Compound; Space group; Method; Remark; Result
C4H12I4N2; P-1; AK13; -; calculated direct band gap 2.270 eV
Mn2CrSnS6; R3; r2SCAN+rVV10; doubtful: the average over energy may be far from the value at the Fermi level itself, and can even change the other way; "DOS within ~0.2 eV of EF 0.304 states/eV per atom; near-EF spin polarization 63.44 %"